Simulation summary

At the DFT-HSE06 level, a neutral aluminum-on-gallium antisite defect (Al_Ga) (4-fold site) in Al4Ba2Ga3Zn in P-4m2, tetragonal (30-atom cell) shows a density of states within about 0.4 eV of the Fermi energy of 0.241 states/eV per atom.
According to DFT-PBEsol, a substitutional indium impurity at the magnesium site (In_Mg) (site 2 of 3) in Ag2BaMg6 in P4/mmm, tetragonal (8.33% In) has a density of states within about 0.4 eV of the Fermi energy of 0.486 states/eV per atom.
At the optB86b-vdW level, the neutral hydrogen interstitial (H_i) in AsCoHf in Pnma, orthorhombic (24-atom cell) shows a density of states within about 0.4 eV of the Fermi energy of 0.484 states/eV per atom.
At the SCAN+rVV10 level, La2Cu3Pd3Ni4 in Cmmm shows a density of states within about 0.4 eV of the Fermi energy of 0.713 states/eV per atom.